When KHg2NpBr8 [P-1] is calculated with r²SCAN+rVV10, the formation energy is -1.19 eV/atom.
We ran r²SCAN on a Zr atom occupying a Sc lattice site paired with a Zr atom occupying a Sc lattice site in bixbyite Sc₂O₃ and found that its binding energy (positive if they attract) (Zr_Sc(+1) + Zr_Sc(+1) → Zr_Sc–Zr_Sc(+2)) is -0.26 eV, its binding energy (positive if they attract) (Zr_Sc(-1) + Zr_Sc(+1) → Zr_Sc–Zr_Sc(0)) is 0.64 eV, its binding energy (positive if they attract) (Zr_Sc(-1) + Zr_Sc(0) → Zr_Sc–Zr_Sc(-1)) is 0.41 eV and its binding energy (positive if they attract) (Zr_Sc(-1) + Zr_Sc(-1) → Zr_Sc–Zr_Sc(-2)) is 0.06 eV.